{"formula": "hexagonal ZnLiSb", "sg": "P63mc, hexagonal", "xc": "r2SCAN", "crystallographic density D_x [g cm⁻³]": 5.31, "signed distance to the hull of all other phases (positive above) [meV per atom]": -45, "atomization energy per atom [eV/atom]": 2.32, "experiment": "density 5.222 g/cm³ (GaGeLi type)"}
{"formula": "NaSbSe2", "sg": "C2/c, monoclinic", "xc": "r2SCAN+rVV10", "crystallographic density D_x [g cm⁻³]": 4.76, "signed distance to the hull of all other phases (positive above) [meV per atom]": -55, "atomization energy per atom [eV/atom]": 3.08, "experiment": "NaSbSe2 (β, NaCl type, high-temperature modification, Fm-3m): density 4.73 g/cm³ (X-ray density)"}
{"formula": "CeRbTe2", "sg": "R-3m, rhombohedral", "xc": "r2SCAN", "crystallographic density D_x [g cm⁻³]": 4.90, "signed distance to the hull of all other phases (positive above) [meV per atom]": -144, "atomization energy per atom [eV/atom]": 4.02}
{"formula": "BaZnIn3", "sg": "I4mm", "xc": "r2SCAN", "crystallographic density D_x [g cm⁻³]": 6.63, "signed distance to the hull of all other phases (positive above) [meV per atom]": -3, "atomization energy per atom [eV/atom]": 2.62, "Fermi-level density of states [per eV per atom]": 0.37}
{"formula": "Ca2SbI", "sg": "R-3m, rhombohedral", "xc": "r2SCAN+rVV10", "crystallographic density D_x [g cm⁻³]": 4.00, "signed distance to the hull of all other phases (positive above) [meV per atom]": 14, "atomization energy per atom [eV/atom]": 3.65}
{"formula": "Pt4Si", "sg": "P4/nmm, tetragonal", "xc": "r2SCAN", "crystallographic density D_x [g cm⁻³]": 17.45, "signed distance to the hull of all other phases (positive above) [meV per atom]": -18, "atomization energy per atom [eV/atom]": 5.96, "Fermi-level density of states [per eV per atom]": 0.45}
{"formula": "ScSr2SbO6", "sg": "Fm-3m, cubic", "xc": "r2SCAN", "crystallographic density D_x [g cm⁻³]": 5.55, "signed distance to the hull of all other phases (positive above) [meV per atom]": 14, "atomization energy per atom [eV/atom]": 5.67, "experiment": "ScSr2SbO6 (tetragonal): density 5.49 g/cm³"}
{"formula": "CdHg3Te4", "sg": "P-43m, cubic", "xc": "r2SCAN+rVV10", "crystallographic density D_x [g cm⁻³]": 7.32, "signed distance to the hull of all other phases (positive above) [meV per atom]": 3, "atomization energy per atom [eV/atom]": 1.94}
{"formula": "AlTiNi2", "sg": "Fm-3m, cubic", "xc": "PBEsol", "crystallographic density D_x [g cm⁻³]": 6.45, "Fermi-level density of states [per eV per atom]": 0.88, "experiment": "density 6.38 g/cm³ (DO3)"}
{"formula": "Hg3BeTe4", "sg": "P-43m", "xc": "r2SCAN+rVV10", "crystallographic density D_x [g cm⁻³]": 7.46, "signed distance to the hull of all other phases (positive above) [meV per atom]": 28, "atomization energy per atom [eV/atom]": 2.22}
{"formula": "B3 BeTe", "xc": "r2SCAN", "crystallographic density D_x [g cm⁻³]": 5.01, "signed distance to the hull of all other phases (positive above) [meV per atom]": -465, "atomization energy per atom [eV/atom]": 3.50, "experiment": "density 5.09 g/cm³ (zincblende, calculated (X-ray) density), cohesive energy 661 kJ/mol (heats of formation)"}
{"formula": "PdHf2H2", "sg": "I4/mmm, tetragonal", "xc": "r2SCAN", "crystallographic density D_x [g cm⁻³]": 12.40, "signed distance to the hull of all other phases (positive above) [meV per atom]": 51, "atomization energy per atom [eV/atom]": 4.85, "Fermi-level density of states [per eV per atom]": 0.71}
{"formula": "L12 Al3Ti", "xc": "r2SCAN", "crystallographic density D_x [g cm⁻³]": 3.45, "signed distance to the hull of all other phases (positive above) [meV per atom]": 33, "atomization energy per atom [eV/atom]": 4.27, "Fermi-level density of states [per eV per atom]": 0.55, "experiment": "Al3Ti (I4/mmm): density 3.36 g/cm³"}
{"formula": "Zn3Mg2SeS4", "sg": "I-4m2, tetragonal", "xc": "r2SCAN", "crystallographic density D_x [g cm⁻³]": 3.51, "signed distance to the hull of all other phases (positive above) [meV per atom]": 41, "atomization energy per atom [eV/atom]": 3.41}
{"formula": "monoclinic ScOF", "sg": "P21/c", "xc": "r2SCAN", "crystallographic density D_x [g cm⁻³]": 3.87, "signed distance to the hull of all other phases (positive above) [meV per atom]": -28, "atomization energy per atom [eV/atom]": 6.66}
{"formula": "Ca3GeN", "sg": "Pm-3m", "xc": "r2SCAN", "crystallographic density D_x [g cm⁻³]": 3.12, "signed distance to the hull of all other phases (positive above) [meV per atom]": -2, "atomization energy per atom [eV/atom]": 3.85, "Fermi-level density of states [per eV per atom]": 0.59}
{"formula": "HgNi", "sg": "R-3m, rhombohedral", "xc": "r2SCAN", "crystallographic density D_x [g cm⁻³]": 13.50, "signed distance to the hull of all other phases (positive above) [meV per atom]": 350, "atomization energy per atom [eV/atom]": 2.20, "Fermi-level density of states [per eV per atom]": 0.57, "experiment": "HgNi (AuCu (L1_0) type, P4/mmm): density 15.4 g/cm³ (X-ray density, X-ray diffraction)"}
{"formula": "antiperovskite Ce3AlN", "sg": "Pm-3m", "xc": "r2SCAN", "crystallographic density D_x [g cm⁻³]": 6.47, "signed distance to the hull of all other phases (positive above) [meV per atom]": -27, "atomization energy per atom [eV/atom]": 4.94, "Fermi-level density of states [per eV per atom]": 1.15}
{"formula": "BiBa2I", "sg": "R-3m, rhombohedral", "xc": "r2SCAN+rVV10", "crystallographic density D_x [g cm⁻³]": 5.50, "signed distance to the hull of all other phases (positive above) [meV per atom]": -15, "atomization energy per atom [eV/atom]": 3.70}
{"formula": "antiperovskite InLu3N", "sg": "Pm-3m, cubic", "xc": "r2SCAN", "crystallographic density D_x [g cm⁻³]": 10.75, "signed distance to the hull of all other phases (positive above) [meV per atom]": -67, "atomization energy per atom [eV/atom]": 5.18, "Fermi-level density of states [per eV per atom]": 0.37}
{"formula": "A15 GaNb3", "xc": "r2SCAN", "crystallographic density D_x [g cm⁻³]": 8.41, "signed distance to the hull of all other phases (positive above) [meV per atom]": 45, "atomization energy per atom [eV/atom]": 5.77, "Fermi-level density of states [per eV per atom]": 1.55}
{"formula": "γ-AlTi", "xc": "PBEsol", "crystallographic density D_x [g cm⁻³]": 3.94, "Fermi-level density of states [per eV per atom]": 0.90, "experiment": "AlTi (γ, tetragonal, P4/mmm): density 3.84 g/cm³"}
{"formula": "NiErH3", "sg": "Pm-3m, cubic", "xc": "r2SCAN", "crystallographic density D_x [g cm⁻³]": 9.10, "signed distance to the hull of all other phases (positive above) [meV per atom]": 86, "Fermi-level density of states [per eV per atom]": 0.14}
{"formula": "CdMg3", "sg": "P63/mmc, hexagonal", "xc": "r2SCAN", "crystallographic density D_x [g cm⁻³]": 3.62, "signed distance to the hull of all other phases (positive above) [meV per atom]": -12, "atomization energy per atom [eV/atom]": 1.64, "Fermi-level density of states [per eV per atom]": 0.28}
{"formula": "CeCoGe2", "sg": "Cmcm", "xc": "r2SCAN", "crystallographic density D_x [g cm⁻³]": 7.72, "signed distance to the hull of all other phases (positive above) [meV per atom]": -19, "atomization energy per atom [eV/atom]": 4.75, "Fermi-level density of states [per eV per atom]": 0.83}
{"formula": "OsBi2", "sg": "I4/mcm", "xc": "r2SCAN", "crystallographic density D_x [g cm⁻³]": 14.63, "signed distance to the hull of all other phases (positive above) [meV per atom]": 614, "atomization energy per atom [eV/atom]": 3.61, "Fermi-level density of states [per eV per atom]": 0.39}
{"formula": "NiRe3", "sg": "P63/mmc, hexagonal", "xc": "r2SCAN", "crystallographic density D_x [g cm⁻³]": 18.92, "signed distance to the hull of all other phases (positive above) [meV per atom]": -102, "atomization energy per atom [eV/atom]": 6.82, "Fermi-level density of states [per eV per atom]": 0.34}
{"formula": "BaLiAs", "sg": "P-6m2, hexagonal", "xc": "r2SCAN", "crystallographic density D_x [g cm⁻³]": 4.46, "signed distance to the hull of all other phases (positive above) [meV per atom]": 44, "atomization energy per atom [eV/atom]": 3.30}
{"formula": "YOBr", "sg": "P4/nmm, tetragonal", "xc": "r2SCAN+D4", "crystallographic density D_x [g cm⁻³]": 5.00, "signed distance to the hull of all other phases (positive above) [meV per atom]": -98}
{"formula": "TlNaO2", "sg": "R-3m, rhombohedral", "xc": "r2SCAN", "crystallographic density D_x [g cm⁻³]": 8.02, "signed distance to the hull of all other phases (positive above) [meV per atom]": -151, "atomization energy per atom [eV/atom]": 3.42}
{"formula": "ScCsO2", "sg": "Fd-3m, cubic", "xc": "r2SCAN", "crystallographic density D_x [g cm⁻³]": 3.81, "signed distance to the hull of all other phases (positive above) [meV per atom]": 65, "atomization energy per atom [eV/atom]": 5.45}
{"formula": "CdIr2B2", "sg": "I4/mmm, tetragonal", "xc": "r2SCAN", "crystallographic density D_x [g cm⁻³]": 13.87, "atomization energy per atom [eV/atom]": 5.76, "Fermi-level density of states [per eV per atom]": 0.224}